Computed values

crystal & space group & theory & remark & mixing enthalpy with respect to P21/c LiH$_{4}$PCO$_{3}$ and P21/c LiH$_{4}$AsCO$_{3}$ [meV/atom] \\
\hline
Li$_{2}$H$_{8}$AsPC$_{2}$O$_{6}$ & #4 & SCAN+rVV10 & doubtful: it includes the strain energy of another functional's geometry & 0.871 \\